DFT results

Calculations on the (0001) surface plane of ilmenite-type ZnSnO₃ (18.7 Å film) with PBE+D3 (remark: doubtful: it includes the strain energy of another functional's geometry) yield a specific surface energy of 0.98 J m⁻².